{"formula": "amorphous In-Zn oxide (In:Zn = 1:1)", "case": "In atom (bonded to 5 O; 3.59 Å from the defect) at interstitial H (charge +1; as a hydroxyl; nearest metals In at 2.5 Å, In at 2.6 Å, In at 2.9 Å, In at 3.2 Å and Zn at 3.2 Å)", "xc": "DFT-r2SCAN", "remark": "such values missed their lab check, which had only other elements; a learned potential made the glass; includes a lasting rearrangement of the glass", "C_Q (e²qQ/h) of ¹¹⁵In [MHz]": -207, "quadrupolar asymmetry parameter ηQ": 0.28}
{"formula": "atomic Cl adsorbed on bare NiSi(010), in the setting Pnma, whose b is the shortest axis", "case": "coverage 0.89 per nm²", "xc": "vdW-DF2", "remark": "the thin slab distorts; the surface is metastable, as it has a lower form", "shortest interfacial Cl-Si bond, adsorbate Cl to substrate Si [Å]": 2.15}
{"formula": "V_O near the a-Al2O3/a-InGaZnO4 interface", "case": "z = 2.0 Å into a-Al2O3 (z = 0 at interface 1), bonding neighbors: 2 Al, 1 In", "xc": "DFT-HSE06", "remark": "one site in one model", "total spin magnetic moment (q = 0) [μB]": 0.00, "shortest Al-In distance across the vacancy in charge state 0 [Å]": 2.68}
{"formula": "amorphous InGaZnO4", "case": "O atom (bonded to 1 In and 2 Ga; 3.43 Å from the defect) at an O vacancy holding one H (charge +1; as H on metal; the missing O was bonded to 1 In and 2 Ga; nearest metals Ga at 1.9 Å, Ga at 2.1 Å, In at 2.3 Å, Zn at 2.8 Å and Zn at 3.1 Å)", "xc": "HSE06 on r2SCAN geometries", "remark": "such values missed their lab check; a learned potential made the glass; includes a lasting rearrangement of the glass", "¹⁷O C_Q [MHz]": 5.60}
{"formula": "amorphous HfO2 surface with an OH density of 6.7 nm⁻²", "case": "full inhibitor layer of diethyl disulfide (bound by Et2S2 → Et2S2*), inhibitor coverage 0.8 nm⁻² (molecules), 1.19 nm² cell", "xc": "r2SCAN+rVV10", "remark": "one more molecule would fit; one patch of a glass that a learned potential made; this layer may not form", "slab E_HOMO (vacuum level = 0) [eV]": -5.34, "conduction band minimum of the slab relative to vacuum [eV]": -1.49}
{"formula": "GaP", "case": "oxygen-for-phosphorus substitution (O_{P}), charge 0, spin 1/2, about C3v symmetry, nucleus: P with 4 Ga at 2.36 to 2.38 Å, 8.03 Å from the atom with the most spin, mean of 6 alike", "xc": "DFT-HSE06", "net spin within the atom's Voronoi cell [electrons]": 0.002, "PAW-sphere p spin population of the atom [electrons]": 0.001}
{"formula": "In-Ga-Zn oxide (amorphous, 10:1:1 metal atomic ratio)", "case": "In atom (bonded to 5 O; 3.52 Å from the defect) (the higher in coupling of 2 such) at an O vacancy holding two H (charge 0; as two H on metals; the missing O was bonded to 2 In, 1 Ga and 1 Zn; nearest metals Ga at 2.2 Å, Zn at 2.2 Å, In at 2.2 Å, In at 2.3 Å and In at 3.6 Å)", "xc": "HSE06 on r2SCAN geometries", "remark": "such values missed their lab check, which had only other elements; a learned potential made the glass; the sign means little, as η is near 1", "C_Q (e²qQ/h) of ¹¹⁵In [MHz]": 159}
{"formula": "the aqueous cleavage of the Si-H bond of Si(GeH3)(SiH3)2-H (a cluster model of SiGe) by OH⁻", "case": "3 further explicit waters, etchant at 1 mol/L, associative path", "xc": "B3LYP-D4/C-PCM", "remark": "this method missed its lab check", "G(top) − G(bottom) at 25 °C for the two points that set the ωB97M-V barrier [kJ/mol]": 98.0}
{"formula": "HF adsorbed on the bare (110) facet of Mo", "case": "molecular adsorption, coverage 0.89 nm⁻²", "xc": "r2SCAN+rVV10", "remark": "at best metastable, as a reacted form is lower in r2SCAN+rVV10", "deformation energy of the surface [eV]": 0.03, "adsorbate distortion energy [eV]": 0.04, "E_int between the deformed adsorbate and surface [eV]": -0.48, "nonlocal dispersion contribution to the adsorption energy [eV]": -0.10, "ΔZPE_ads [eV]": 0.01, "highest harmonic ν̃ of the adsorbate [cm⁻¹]": 3277}
{"formula": "scission of surface-bound RuO(CH2CHCHCH2) into surface-bound RuO and CH2CHCHCH2 on Ru(10-15)", "xc": "harmonic transition-state theory on RPBE//rev-vdW-DF2", "remark": "a bond is so stretched that an adsorbate may be little more than its pieces; the path may not begin at the reactant's pose; no saddle, as the path falls straight to the products", "lg(k_fwd/s⁻¹) at 200 °C": 9.3, "lg(k_fwd/s⁻¹) at 300 °C": 9.8, "lg(k_fwd/s⁻¹) at 400 °C": 10.1}
{"formula": "dissociation of adsorbed CH3CH(CH2)NC(CH3)N into adsorbed CH3C(N)NCH(CH2)CH2 and H on the Al/Co-terminated CoAl(110) surface", "xc": "rev-vdW-DF2", "carbon-hydrogen distance in the activated complex (bond being broken) [Å]": 1.52, "imaginary frequency of the transition state (magnitude, rigid slab) [cm⁻¹]": 872, "net Bader charge of the adsorbate at the transition state [e]": -2.26, "ZPVE correction to the forward barrier height [eV]": -0.18}
{"formula": "the reaction Al(C2H5)(dmap)* → Al(dmap)* + C2H5* on Al/Ni-terminated NiAl(110)", "case": "dmap: 1-dimethylamino-2-propoxide", "xc": "RPBE//rev-vdW-DF2", "Ea from the adsorbed reactant [eV]": 1.19}
{"formula": "free pair of neutral helium atoms", "case": "lowest-lying state found, measured from the free-atom dissociation limit", "xc": "scalar-relativistic PBE0", "remark": "the same calculation in r2SCAN missed its lab check on noble gases' repulsion below 80 eV", "interaction energy at a separation of 0.05 Å [eV]": 923.6, "interaction energy at a separation of 0.07 Å [eV]": 603.1, "interaction energy at a separation of 0.1 Å [eV]": 370.4, "interaction energy at a separation of 0.125 Å [eV]": 267.1, "interaction energy at a separation of 0.15 Å [eV]": 201.9, "interaction energy at a separation of 0.2 Å [eV]": 127.3}
{"formula": "wurtzite-type Al0.67Sc0.33N with gallium substituted on 16.7% of the cation sites", "case": "(0001) film, equibiaxial strain -3%, one SQS realization, cell contents Al24Sc16Ga8N48", "xc": "DFT-r2SCAN", "remark": "not checked against measurements", "vL along c at constant D [km s⁻¹]": 8.96}
{"formula": "the second intermediate in the aqueous cleavage of the Ge-Ge bond of Ge(OH)3-GeH3 (a cluster model of germanium) by HF2⁻", "case": "3 further explicit waters, etchant at 1 mol/L, associative path; at this point: with the bond broken and a new group on the center", "xc": "ωB97M-V/SMD//B3LYP-D4", "IAO-derived charge of the germanium center [e]": 1.84, "leaving Ge atom charge (IAO) [e]": -0.33, "Wiberg index of the Ge–F bond just formed": 0.63}
{"formula": "the gas-phase protolysis ScCp3 + HCl → ScCp2Cl + CpH", "xc": "PBE0-D3(BJ)//ωB97X-D3(BJ)", "remark": "the same calculation in ωB97M-V missed its lab check on transition metals' reaction enthalpies", "ΔH of reaction at 298 K [kJ/mol]": -98.3}
{"formula": "gas-phase dissociation ZrF4(NCMe) → ZrF4 + MeCN", "case": "NCMe: acetonitrile", "xc": "ωB97M-V//ωB97X-D3(BJ)", "remark": "not checked against measurements", "bond dissociation energy D_0 [eV]": 0.76}
{"formula": "Mn at the Σ13 (320)[001] symmetric tilt grain boundary in fcc Cu", "case": "substituting for Cu, 1.45 solute atoms per nm²", "xc": "PBEsol + Landauer transport", "remark": "the same calculation in r2SCAN missed its lab check on pure metals' clean boundaries; what a magnetic solute adds depends strongly on the functional; may not be converged", "excess specific resistance relative to the clean boundary [fΩ m²]": 0.060, "RA [fΩ m²]": 0.176, "mean electron reflectivity [%]": 17.0, "specific Landauer conductance (per unit area) [×10¹⁵ S/m²]": 0.9678}
{"formula": "beta-Si3N4", "sg": "P63/m", "case": "manganese-for-silicon substitution (Mn_{Si}), charge +1, spin 1, about Cs symmetry, nucleus: N with 1 Mn at 1.74 Å and 2 Si at 1.78 Å, 1.74 Å from the atom with the most spin", "xc": "PBEsol on HSE06 geometries", "isotropic hyperfine parameter A_iso of ¹⁴N [MHz]": -3.19, "¹⁴N anisotropic hyperfine constant b (A∥ = a + 2b) [MHz]": 0.87, "CQ(¹⁴N) [MHz]": 0.66, "net spin within the atom's Voronoi cell [electrons]": -0.035}
{"formula": "GaMe3 adsorbed on bare Si0.5Ge0.5(100), with buckled dimers (p(2×2))", "case": "coverage 0.82 per nm², reacted: split into GaC2H6 (on Ge) and CH3 (on Si), 1 Ga-C bond opened", "xc": "ωB97M-V//r2SCAN+rVV10", "remark": "the same calculation in r2SCAN+rVV10 missed its lab check; one random arrangement of the alloy", "ΔE_ads, reactive, from the gas phase (exothermic < 0) [eV]": -2.70}
{"formula": "quartz (SiO2)", "sg": "P3221", "case": "fluorine–boron defect pair (F_{O}–B_{Si}), charge state 0, C1 symmetry", "xc": "RPBE at r2SCAN's lattice", "average B–O bond length over 3 bonds to the defect B [Å]": 1.381, "F-Si bond distance at the defect site [Å]": 1.598}
{"formula": "GaN", "case": "copper-for-gallium substitution (Cu_{Ga}), charge +1, spin 3/2, about C3v symmetry, nucleus: Ga with 4 N at 1.94 to 1.95 Å, 5.51 Å from the atom with the most spin, mean of 3 alike", "xc": "r2SCAN on HSE06 geometries", "remark": "the isotropic part lacks core polarization; in a test radical the isotropic part was over 25% off the all-electron value", "isotropic hf interaction constant a of ⁶⁹Ga [MHz]": -4.46, "anisotropic part (A∥ − a_iso)/2 of the ⁶⁹Ga hyperfine interaction [MHz]": 0.16}
{"formula": "N_O in amorphous In-Ga-Zn-O (In:Ga:Zn = 1:1:2)", "case": "at an O site with original bond lengths of 1.96, 1.97 and 2.12 Å (Zn–O) and 2.17 Å (In–O)", "xc": "HISS", "remark": "a learned potential made the glass; not checked against measurements, and a related check on crystals missed; a single hole may be bound too weakly; one site in one model", "correlation energy U including structural relaxation [eV]": 1.35}
{"formula": "[Cu(C3H4N2)(OH)](aq) + C3H3N2⁻(aq) ⇌ [Cu(C3H3N2)2]⁻(aq) + H2O", "case": "ligand, in any protonation state: pyrazole", "xc": "LC-ωPBE-D3(BJ)/SMD//B3LYP-D4 with no outer waters", "remark": "the same calculation in ωB97M-V/SMD missed its lab check; the method's mean absolute error on like measurements is 8.8 log units", "binding constant expressed as log10 K at 25 °C": 8.6}